Compound & Space group & System & Functional & Remark & Result \\
\hline
W2C (tungsten hemicarbide) & P-31m, no. 162 & Fe dissolved, rich limits set by the pure elements or spontaneous vacancies, ignoring other compounds & PBEsol on r²SCAN geometries & not checked against measurements & equilibrium activation energy of diffusion as an interstitial, from its most stable site (W-rich) 4.19 eV; equilibrium activation energy of diffusion as an interstitial, from its most stable site (C-rich) 4.30 eV \\
Ta (elemental tantalum) & P4_2/mnm, no. 136 & Li dissolved & optB86b-vdW on r²SCAN geometries & the same calculation in r2SCAN missed its lab check & equilibrium activation energy of diffusion as an interstitial, from its most stable site 2.26 eV \\